compound	system	method	remark	result
neutral Nb atom interacting with a neutral Sb atom in vacuum	lowest electronic state found, spin-unrestricted	scalar-relativistic r2SCAN	spin-contaminated, so the true ground state's may differ	N_α − N_β at R = 2.4 Å 2
neutral Cr atom interacting with a neutral Cu atom in vacuum	lowest electronic state found, spin-unrestricted	scalar-relativistic MP2	unlike r2SCAN's	N_α − N_β at R = 0.5 Å 5; N_α − N_β at R = 1.2 Å 3
neutral Be atom interacting with a neutral Cd atom in vacuum	lowest electronic state found, spin-unrestricted	scalar-relativistic r2SCAN	spin-contaminated, so the true ground state's may differ	N_α − N_β at R = 2 Å 0.00
an isolated pair of neutral B and Hf atoms	lowest electronic state found, spin-unrestricted	scalar-relativistic r2SCAN	-	N_α − N_β at R = 1.6 Å 1; N_α − N_β at R = 1.8 Å 3
neutral F atom interacting with a neutral Ta atom in vacuum	lowest electronic state found, spin-unrestricted	scalar-relativistic Hartree-Fock	unlike r2SCAN's	N_α − N_β at R = 1.4 Å 2; N_α − N_β at R = 1.5 Å 2
neutral N atom interacting with a neutral Cl atom in vacuum	lowest electronic state found, spin-unrestricted	scalar-relativistic LDA	unlike r2SCAN's	N_α − N_β at R = 0.1 Å 0.00; N_α − N_β at R = 0.125 Å 0.00
neutral S atom interacting with a neutral Sb atom in vacuum	lowest electronic state found, spin-unrestricted	scalar-relativistic r2SCAN	-	N_α − N_β at R = 2 Å 1; N_α − N_β at R = 2.2 Å 1
neutral Cu atom interacting with a neutral Y atom in vacuum	lowest electronic state found, spin-unrestricted	scalar-relativistic r2SCAN	-	N_α − N_β at R = 0.25 Å 0.00; N_α − N_β at R = 0.3 Å 0.00; N_α − N_β at R = 0.35 Å 0.00; N_α − N_β at R = 0.4 Å 0.00; N_α − N_β at R = 0.45 Å 0.00; N_α − N_β at R = 0.5 Å 0.00